LAK on r²SCAN geometries predicts that an O atom (bonded to 1 In and 2 Ga; 2.95 Å from the defect) at an O vacancy holding one H (charge +1; as H on metal; the missing O was bonded to 1 In, 1 Ga and 1 Zn; nearest metals Ga at 1.6 Å, Zn at 2.1 Å, In at 2.5 Å, Zn at 3.0 Å and In at 3.6 Å) in amorphous InGaZnO4 of low density (5.24 g/cm³) (remark: such values missed their lab check; a learned potential made the glass) has a ¹⁷O quadrupole coupling constant (C_Q) of 5.62 MHz.